{"compound": "thermal ALD of TiSi2 on Si-terminated C54-TiSi2(111) from Ti(CH3)2Cp2, then SiCl4, then H2", "system": "doses: 10 Pa for 2 s then 100 Pa for 10 s then 100 Pa for 10 s, with 5 s purges", "method": "a mean-field microkinetic model on optB88-vdW//rev-vdW-DF2 (worse than guessing on published processes)", "remark": "this model missed its lab check; the model has no sink for the precursor's carbon, so any that stays limits growth; saturation is unsure, as dense layers rebuild the surface; no growth of TiSi2, with solid C favoured; that may be false, as this functional puts deposition too far uphill; not yet steady", "net Si growth per cycle (100 °C) [atoms/nm²]": -0.030, "net Ti growth per cycle (100 °C) [atoms/nm²]": -0.015}
{"compound": "thermal ALD of TaSi2 on Si-terminated TaSi2(10-12) from TaF5, then Si2H6", "system": "doses: 10 Pa for 2 s then 100 Pa for 10 s, with 5 s purges", "method": "a mean-field microkinetic model on optB88-vdW//rev-vdW-DF2 (worse than guessing on published processes)", "remark": "this model missed its lab check; some by-products' volatility is assumed; saturation is unsure, as dense layers rebuild the surface; self-limited growth", "net Si growth per cycle (200 °C) [atoms/nm²]": 12, "net Ta growth per cycle (200 °C) [atoms/nm²]": 6.0}
{"compound": "thermal ALD of WSi2 on Si-terminated tetragonal WSi2(112) from W(C6H6)2, then SiH2Cl2", "system": "doses: 10 Pa for 2 s then 100 Pa for 10 s, with 5 s purges", "method": "a mean-field microkinetic model on optB88-vdW//rev-vdW-DF2 (worse than guessing on published processes)", "remark": "this model missed its lab check; the model has no sink for the precursor's carbon, so any that stays limits growth; some by-products' volatility is assumed; saturation is unsure, as dense layers rebuild the surface; no growth of WSi2, with solid SiC favoured; that may be false, as this functional puts deposition too far uphill", "net Si growth per cycle (400 °C) [atoms/nm²]": 0.00, "net W growth per cycle (400 °C) [atoms/nm²]": 0.00}
{"compound": "thermal ALD of TiSi on Si-terminated TiSi(210) (axes b < c < a) from TiCl4, then SiHCl3, then H2", "system": "doses: 10 Pa for 2 s then 100 Pa for 10 s then 100 Pa for 10 s, with 5 s purges", "method": "a mean-field microkinetic model on optB88-vdW//rev-vdW-DF2 (worse than guessing on published processes)", "remark": "this model missed its lab check; no growth of TiSi; that may be false, as this functional puts deposition too far uphill; the amount may depend on the film's assumed reach", "net Si growth per cycle (300 °C) [atoms/nm²]": -0.029, "net Ti growth per cycle (300 °C) [atoms/nm²]": -0.029}